DFT results

Compound & Symmetry & System & Method & Remark & Result \\
\hline
MoNi$_2$Ru & P4/mmm, #123 & - & WC & - & density of states within about 0.2 eV of the Fermi energy 1.591 states/eV per atom; ⟨v$_F$⟩ 2.555 10⁵ m/s \\
AgNa$_3$Te & P6$_3$/m, #176 & - & SOGGA & doubtful & density of states within about 0.2 eV of the Fermi energy 0.209 states/eV per atom \\
tetragonal rutile vanadium dioxide & - & - & rev-vdW-DF2 & - & density of states within about 0.2 eV of the Fermi energy 0.522 states/eV per atom; spin polarisation near the Fermi level 89.64 %; largest single-site spin moment (m$_{max}$) 1.030 μ_B \\
Nb$_2$PtV & P4$_2$/mmc, #131 & - & rSCAN & - & density of states within about 0.2 eV of the Fermi energy 0.867 states/eV per atom; spin polarisation near the Fermi level 23.66 %; largest single-site spin moment (m$_{max}$) 0.858 μ_B \\
AgBaGaZn$_2$ & Imm2, #44 & - & GGA-PBEsol & - & density of states within about 0.2 eV of the Fermi energy 0.501 states/eV per atom; VRH shear modulus G 17.65 GPa; E$_{VRH}$ 47.81 GPa; direction-averaged ω$_p$ 4.299 eV; bulk resistivity × MFP, directional mean 18.29 10⁻¹⁶ Ω m²; Poisson's ratio (Hill) 0.354 \\
CdGdGe$_2$Pt & I-4m2, #119 & - & r²SCAN & - & density of states within about 0.2 eV of the Fermi energy 0.225 states/eV per atom; spin polarisation near the Fermi level -13.73 %; VRH shear modulus G 43.14 GPa; E$_{VRH}$ 114.0 GPa; elastic tensor component C$_{11}$ 157.2 GPa; elastic tensor component C$_{12}$ 72.46 GPa \\
Pb2GeSi2 & R-3m & on the lattice of Sn2GeSi2 & r²SCAN & doubtful: a control may not isolate what it is meant to, or may not be quite as described & density of states within about 0.2 eV of the Fermi energy 0.224 states/eV per atom \\
Si3C & C2/m & +0.75% biaxial strain in the (001) plane & LDA & - & density of states within about 0.2 eV of the Fermi energy 0.252 states/eV per atom; strain energy 0.614 meV/atom; average in-plane stress (tensile positive) 0.911 GPa \\
Cu$_2$MoZr$_3$ & P4/mmm, #123 & - & r²SCAN & - & density of states within about 0.2 eV of the Fermi energy 1.041 states/eV per atom; direction-averaged ω$_p$ 4.040 eV; free-carrier plasma energy in the ab plane 4.202 eV; unscreened plasma frequency along c 3.693 eV; bulk resistivity × MFP, directional mean 11.28 10⁻¹⁶ Ω m²; ρλ figure of merit for basal-plane transport 10.24 10⁻¹⁶ Ω m² \\
Co$_4$Ga$_3$Ge & P4/mmm, #123 & - & GGA-PBEsol & - & density of states within about 0.2 eV of the Fermi energy 0.544 states/eV per atom; spin polarisation near the Fermi level 33.13 %; VRH shear modulus G 61.42 GPa; E$_{VRH}$ 166.6 GPa; elastic tensor component C$_{11}$ 244.5 GPa; elastic tensor component C$_{12}$ 169.5 GPa \\
S$_2$Se$_2$TaW & P3m1, #156 & - & optB88-vdW & - & density of states within about 0.2 eV of the Fermi energy 0.456 states/eV per atom \\
Al$_5$Ti$_2$ & C2/m, #12 & - & GGA-PBEsol & - & density of states within about 0.2 eV of the Fermi energy 0.627 states/eV per atom \\
Sn$_2$Te$_6$Ti & C2/m, #12 & - & HSE06 & - & density of states within about 0.2 eV of the Fermi energy 0.514 states/eV per atom \\
Al3N2As & P3m1 & - & LDA & - & density of states within about 0.2 eV of the Fermi energy 0.195 states/eV per atom \\
SrAgZnGa & R3m & on the lattice of SrPdZnGa & LDA & - & density of states within about 0.2 eV of the Fermi energy 0.486 states/eV per atom; ⟨v$_F$⟩ 5.898 10⁵ m/s \\
NbNi$_2$Si$_2$ & I4/mmm, #139 & - & LDA & - & density of states within about 0.2 eV of the Fermi energy 0.560 states/eV per atom \\
MoN$_3$Nb$_2$ & Cm, #8 & - & BEEF-vdW & - & density of states within about 0.2 eV of the Fermi energy 0.368 states/eV per atom \\
Co$_2$CuY$_2$ & Immm, #71 & - & GGA-PBEsol & - & density of states within about 0.2 eV of the Fermi energy 0.896 states/eV per atom; spin polarisation near the Fermi level -12.56 %; VRH shear modulus G 36.29 GPa; E$_{VRH}$ 97.70 GPa; largest single-site spin moment (m$_{max}$) 0.236 μ_B; Poisson's ratio (Hill) 0.346 \\
cubic perovskite BaMoO3 & Pm-3m & +2.4% biaxial strain in the (001) plane & GGA-PBEsol & - & density of states within about 0.2 eV of the Fermi energy 0.391 states/eV per atom; average in-plane stress (tensile positive) 8.135 GPa \\
BaPt2Zn2 & I4/mmm & - & optPBE-vdW & - & density of states within about 0.2 eV of the Fermi energy 0.367 states/eV per atom \\
ordered BaMg$_{0.5}$Cd$_{1.5}$Ge$_2$ & C222, #21 & -0.5% biaxial strain in the (001) plane & PBEsol+D3(BJ) & doubtful & density of states within about 0.2 eV of the Fermi energy 0.347 states/eV per atom \\
niobium monotelluride & P6$_3$/mmc, #194 & - & HISS & - & density of states within about 0.2 eV of the Fermi energy 0.561 states/eV per atom; ⟨v$_F$⟩ 5.544 10⁵ m/s \\
1T-TaS2 & P-3m1 & +2.4% biaxial strain in the (0001) plane, other dimensions held & TM & - & density of states within about 0.2 eV of the Fermi energy 0.599 states/eV per atom; ⟨v$_F$⟩ 4.701 10⁵ m/s \\
Pd3Sn & Pmmn & - & rev-vdW-DF2 & - & density of states within about 0.2 eV of the Fermi energy 0.376 states/eV per atom \\